DFT results

We ran HSE06 on Be migration by the interstitial mechanism in HfZrO4 (Pc) (an ordered alloy, path: the lowest for long-range travel along one line, charge +2) (remark: a rival form or path lies close; not checked against measurements) and found that its lowest eigenvalue of the saddle-point elastic dipole tensor relative to the orientation-averaged ground state (positive for lattice expansion) is -4.6 eV, its ΔP2 (ΔP1 ≤ ΔP2 ≤ ΔP3), principal values of the saddle-point elastic dipole minus the orientation-averaged ground-state dipole, positive = expansive is -0.4 eV and its highest principal value of the activation elastic dipole tensor (saddle point minus orientation-averaged ground state, positive for expansion) is 4.6 eV.
When Pᵢ diffusion in zinc-blende SiC (path: the lowest for long-range travel, charge +1) is calculated with r2SCAN (remark: a change of spin could lower the barrier; a rival form or path lies close; not checked against measurements), the lowest eigenvalue of the saddle-point elastic dipole tensor relative to the orientation-averaged ground state (positive for lattice expansion) is -19.7 eV, the ΔP2 (ΔP1 ≤ ΔP2 ≤ ΔP3), principal values of the saddle-point elastic dipole minus the orientation-averaged ground-state dipole, positive = expansive is -14.3 eV and the highest principal value of the activation elastic dipole tensor (saddle point minus orientation-averaged ground state, positive for expansion) is 8.0 eV.
When Nᵢ diffusion in Ni (Fm-3m) (path: the lowest for long-range travel) is calculated with PBEsol (remark: the same calculation in RPBE missed its lab check), the lowest eigenvalue of the saddle-point elastic dipole tensor relative to the orientation-averaged ground state (positive for lattice expansion) is -6.2 eV, the ΔP2 (ΔP1 ≤ ΔP2 ≤ ΔP3), principal values of the saddle-point elastic dipole minus the orientation-averaged ground-state dipole, positive = expansive is 7.0 eV and the highest principal value of the activation elastic dipole tensor (saddle point minus orientation-averaged ground state, positive for expansion) is 7.0 eV.
When Oᵢ diffusion in c-BAs (path: the lowest for long-range travel, charge 0) is calculated with r2SCAN (remark: not checked against measurements), the lowest eigenvalue of the saddle-point elastic dipole tensor relative to the orientation-averaged ground state (positive for lattice expansion) is -17.5 eV, the ΔP2 (ΔP1 ≤ ΔP2 ≤ ΔP3), principal values of the saddle-point elastic dipole minus the orientation-averaged ground-state dipole, positive = expansive is -1.1 eV and the highest principal value of the activation elastic dipole tensor (saddle point minus orientation-averaged ground state, positive for expansion) is 13.5 eV.
We ran r2SCAN on Mgᵢ diffusion in α-Al₂O₃ (R-3c) (path: the lowest for long-range travel, charge +2) (remark: not checked against measurements) and found that its lowest eigenvalue of the saddle-point elastic dipole tensor relative to the orientation-averaged ground state (positive for lattice expansion) is 5.8 eV, its ΔP2 (ΔP1 ≤ ΔP2 ≤ ΔP3), principal values of the saddle-point elastic dipole minus the orientation-averaged ground-state dipole, positive = expansive is 10.2 eV and its highest principal value of the activation elastic dipole tensor (saddle point minus orientation-averaged ground state, positive for expansion) is 31.4 eV.
When Siᵢ diffusion in CuAu-I ordered In₀.₅Ga₀.₅As (an ordered alloy, path: the lowest for long-range travel within one plane, charge +2) is calculated with r2SCAN (remark: a rival form or path lies close; not checked against measurements), the lowest eigenvalue of the saddle-point elastic dipole tensor relative to the orientation-averaged ground state (positive for lattice expansion) is -3.7 eV, the ΔP2 (ΔP1 ≤ ΔP2 ≤ ΔP3), principal values of the saddle-point elastic dipole minus the orientation-averaged ground-state dipole, positive = expansive is -1.7 eV and the highest principal value of the activation elastic dipole tensor (saddle point minus orientation-averaged ground state, positive for expansion) is 11.9 eV.
When Kᵢ diffusion in α-Ge (path: the lowest for long-range travel, charge +1) is calculated with HSE06 (remark: the same calculation in r2SCAN missed its lab check), the lowest eigenvalue of the saddle-point elastic dipole tensor relative to the orientation-averaged ground state (positive for lattice expansion) is -9.7 eV, the ΔP2 (ΔP1 ≤ ΔP2 ≤ ΔP3), principal values of the saddle-point elastic dipole minus the orientation-averaged ground-state dipole, positive = expansive is 8.0 eV and the highest principal value of the activation elastic dipole tensor (saddle point minus orientation-averaged ground state, positive for expansion) is 8.0 eV.
We ran HSE06 on migration of the N_O–V_O pair in B1 MgO (path: the lowest for long-range travel, charge +1) (remark: a rival form or path lies close; not checked against measurements) and found that its lowest eigenvalue of the saddle-point elastic dipole tensor relative to the orientation-averaged ground state (positive for lattice expansion) is -7.5 eV, its ΔP2 (ΔP1 ≤ ΔP2 ≤ ΔP3), principal values of the saddle-point elastic dipole minus the orientation-averaged ground-state dipole, positive = expansive is -0.4 eV and its highest principal value of the activation elastic dipole tensor (saddle point minus orientation-averaged ground state, positive for expansion) is 17.9 eV.